Computed values

When a neutral Al vacancy (V(Al)) (site 3 of 5) in Ti3CoAl8 (space group P2/m, #10) (relative to the pure elements, supercell of 24 atoms) is calculated with HSE06 hybrid DFT (remark: doubtful: it includes the strain energy of another functional's geometry), the formation energy is 2.21 eV.

When Ti6PdSb (space group Pm-3, #200) is calculated with r2SCAN+SOC (remark: doubtful: it includes the strain energy of another functional's geometry), the heat of formation is -0.40 eV atom⁻¹.